Simulation summary

[r²SCAN+rVV10] isolated slab with 8 metal-atom layers built from bulk ferroelectric Pca21 ZrO2 in the (001) orientation, polar axis c, with 2 H2O taken up on each face and 1 × (H⁺ taken off on the positive face and H⁺ added on the negative face) per 27 Å² cell (remark: not checked against measurements): bulk-referenced out-of-plane strain between cation planes 7 and 8 (labeled from the face with positive bound polarization charge) = -0.6 %
[r²SCAN+rVV10] isolated slab with 8 metal-atom layers built from bulk ferroelectric Pca21 Hf0.5Zr0.5O2 in the (011) orientation, polar axis c, Hf and Zr in alternate planes, at +1.5% biaxial strain, with 1 × (OH⁻ added on the positive face and H⁺ added on the negative face) per 39 Å² cell (remark: not checked against measurements): bulk-referenced out-of-plane strain between cation planes 7 and 8 (labeled from the face with positive bound polarization charge) = -11.8 %